Simulation summary

Formula, Symmetry, Functional, Lattice constant a [Å], Lattice constant b [Å], Lattice constant c [Å]
Mg2ZrRh, C2/m, DFT-r2SCAN, 6.126, 6.126, 8.848